Q: What does r2SCAN+rVV10 give for Ba6PS4 (Cmcm)?
A: The E_f is -2.03 eV/atom.

Q: What does r²SCAN give for MgRhZn (Imma)?
A: The bulk modulus K is 121 GPa.

Q: What does r²SCAN give for FeAl (P21/m)?
A: The Fe 3d PDOS per atom integrated over occupied states is 6.9, the iron 3d band centre (filled states only, Fermi level at zero) is -2.52 eV, the Al 3p PDOS per atom integrated over occupied states is 2.4 and the aluminum 3p band centre (filled states only, Fermi level at zero) is -4.15 eV.

Q: What does r²SCAN give for monoclinic Mg4Cu2In5 (P2/m)?
A: The reflectivity for light of wavelength 450 nm is 80 %, the reflectivity for light of wavelength 550 nm is 83 %, the reflectivity for light of wavelength 633 nm is 86 % and the reflectivity for light of wavelength 650 nm is 86 %.

Task: estimate the r²SCAN result for orthorhombic LaIrGe (Pnma).
Answer: lightness in the CIE L*a*b* color space 73, redness (a*) 1, b* value 0.00 and metric chroma C*ab 1

Task: estimate the r²SCAN result for cubic Sr2AgSn (Fm-3m).
Answer: D(EF) 0.61 per eV per atom

Task: estimate the r²SCAN result for orthorhombic Pt2Cu2Zn7 (Imm2).
Answer: mean atomic volume 14.1 Å³ per atom

Task: estimate the r2SCAN+rVV10 result for Ta2PdSe6 (C2/m).
Answer: E_f -0.79 eV/atom